{"compound": "a single Na adatom on Al(100)", "method": "r2SCAN+rVV10", "d_min(adatom–Al) at the saddle point of the lowest-energy hopping path [angstrom]": 2.99, "zTS − z_top(clean) for the lowest-barrier hop [angstrom]": 2.51, "adatom spin moment magnitude (Hirshfeld) at the lowest-barrier hopping saddle point [μ_B]": 0.00}